{"compound": "Hg9Na2Rb3", "space_group": "Immm, no. 71", "method": "Eliashberg theory (on r2SCAN's linear response, with PBEsol's spin-orbit correction)", "λep⟨(ħω)²⟩ in r²SCAN, including any correction for spin–orbit coupling [meV²]": 18, "α²F-weighted log-average phonon energy from r2SCAN, including any correction for SOC [meV]": 4.0}
{"compound": "CoAl6Si2", "space_group": "P-62m", "method": "r2SCAN", "λep⟨(ħω)²⟩ in r²SCAN, including any correction for spin–orbit coupling [meV²]": 227, "ω_log [meV]": 22.3}
{"compound": "Cu2SrSi2", "space_group": "I4/mmm, no. 139", "method": "r2SCAN", "λep⟨(ħω)²⟩ in r²SCAN, including any correction for spin–orbit coupling [meV²]": 206, "α²F-weighted log-average phonon energy from r2SCAN, including any correction for SOC [meV]": 20.3}
{"compound": "Pd6PH2", "space_group": "P222_1, no. 17", "method": "r2SCAN", "λep⟨(ħω)²⟩ in r²SCAN, including any correction for spin–orbit coupling [meV²]": 659, "α²F-weighted log-average phonon energy from r2SCAN, including any correction for SOC [meV]": 21.1}